First-principles data

* Pca21-phase HfO₂ doped with 6.25% Y and 3.12% Si (cation-site basis) and containing 1.56% compensating O vacancies (O-site basis), stress-free, one quasi-random Hf29Y2SiO63 cell: r²SCAN+rVV10 mean net Bader charge of Y 2.25 e, mean net Bader charge of Hf 2.73 e, mean net Bader charge of Si 3.30 e, mean net Bader charge of O -1.38 e
* tetragonal (P42/nmc) Hf0.5Zr0.5O2 with Y on 12.5% of the cation sites and compensating vacancies on 3.12% of the O sites, stress-free, one quasi-random Hf14Zr14Y4O62 cell: r²SCAN+rVV10 mean net Bader charge of Y 2.26 e, mean net Bader charge of Hf 2.73 e, mean net Bader charge of Zr 2.69 e, mean net Bader charge of O -1.37 e
* Y-substituted polar orthorhombic Hf₀.₅Zr₀.₅O₂ with Y on 6.25% of cation sites and 1.56% of the O sites vacant to compensate it, (001) film at +2% biaxial strain, one quasi-random Hf15Zr15Y2O63 cell: r²SCAN+rVV10 mean net Bader charge of Y 2.25 e, mean net Bader charge of Hf 2.73 e, mean net Bader charge of Zr 2.69 e, mean net Bader charge of O -1.36 e
* tetragonal (P42/nmc) ZrO2 with Y on 6.25% of the cation sites and Nb on 6.25% of the cation sites, clamped to the polar phase's (001) plane at 0% biaxial strain, in its own lowest orientation, one quasi-random Zr28Y2Nb2O64 cell: r²SCAN+rVV10 mean net Bader charge of Y 2.26 e, mean net Bader charge of Zr 2.69 e, mean net Bader charge of Nb 2.84 e, mean net Bader charge of O -1.34 e
* monoclinic (P21/c) ZrO2 with Y on 6.25% of the cation sites, Ti on 3.12% of the cation sites and compensating vacancies on 1.56% of the O sites, stress-free, one quasi-random Zr29Y2TiO63 cell: r²SCAN+rVV10 mean net Bader charge of Y 2.24 e, mean net Bader charge of Zr 2.68 e, mean net Bader charge of Ti 2.31 e, mean net Bader charge of O -1.34 e
* Y-doped tetragonal (P42/nmc) HfO₂ with Y on 18.8% of cation sites and compensating vacancies on 4.69% of O sites, stress-free, one quasi-random Hf26Y6O61 cell: r²SCAN+rVV10 (remark: the tetragonal cell is distorted, and is tetragonal only on average; nearer to cubic than to tetragonal) mean net Bader charge of Y 2.26 e, mean net Bader charge of Hf 2.73 e, mean net Bader charge of O -1.39 e
* tetragonal (P42/nmc) ZrO2 with Y on 6.25% of the cation sites, compensating vacancies on 1.56% of the O sites and uncompensated vacancies on 3.12% of the O sites, stress-free, one quasi-random Zr30Y2O61 cell: r²SCAN+rVV10 mean net Bader charge of Y 2.26 e, mean net Bader charge of Zr 2.62 e, mean net Bader charge of O -1.36 e
* O-deficient Y-doped monoclinic Hf₀.₅Zr₀.₅O₂ (P21/c), 6.25% of cations replaced by Y, 1.56% of O sites vacant to balance the dopant and 1.56% more vacant and uncompensated, stress-free, one quasi-random Hf15Zr15Y2O62 cell: r²SCAN+rVV10 mean net Bader charge of Y 2.24 e, mean net Bader charge of Hf 2.67 e, mean net Bader charge of Zr 2.65 e, mean net Bader charge of O -1.36 e
* polar orthorhombic (Pca21) HfO2 with Y on 6.25% of the cation sites and compensating vacancies on 1.56% of the O sites, (001) film at +3% biaxial strain, one quasi-random Hf30Y2O63 cell: r²SCAN+rVV10 mean net Bader charge of Y 2.25 e, mean net Bader charge of Hf 2.73 e, mean net Bader charge of O -1.37 e
* monoclinic (P21/c) ZrO2 with Y on 6.25% of the cation sites and compensating vacancies on 1.56% of the O sites, clamped to the polar phase's (111) plane at +3% biaxial strain, in its own lowest orientation, one quasi-random Zr30Y2O63 cell: r²SCAN+rVV10 mean net Bader charge of Y 2.24 e, mean net Bader charge of Zr 2.67 e, mean net Bader charge of O -1.34 e
* antipolar orthorhombic HfO₂ (Pbca) with 3.12% of the cations replaced by Y and 1.56% of the anions by F, stress-free, one quasi-random Hf31YO63F cell: r²SCAN+rVV10 mean net Bader charge of Y 2.26 e, mean net Bader charge of Hf 2.73 e, mean net Bader charge of O -1.37 e, mean net Bader charge of F -0.82 e
* monoclinic ZrO₂ (P21/c) alloyed with Y and Nb at 12.5% and 12.5% of the metal sites, respectively, stress-free, one quasi-random Zr24Y4Nb4O64 cell: r²SCAN+rVV10 mean net Bader charge of Y 2.23 e, mean net Bader charge of Zr 2.68 e, mean net Bader charge of Nb 2.87 e, mean net Bader charge of O -1.32 e
* antipolar orthorhombic ZrO₂ (Pbca) with 6.25% of the cations replaced by Y and 3.12% of the anions by F, stress-free, one quasi-random Zr30Y2O62F2 cell: r²SCAN+rVV10 mean net Bader charge of Y 2.26 e, mean net Bader charge of Zr 2.69 e, mean net Bader charge of O -1.35 e, mean net Bader charge of F -0.82 e
* Y-doped m-ZrO₂ (P21/c), 12.5 cat% Y, with 3.12% compensating O vacancies, clamped to the polar phase's (001) plane at +2% biaxial strain, in its own lowest orientation, one quasi-random Zr28Y4O62 cell: r²SCAN+rVV10 mean net Bader charge of Y 2.24 e, mean net Bader charge of Zr 2.67 e, mean net Bader charge of O -1.35 e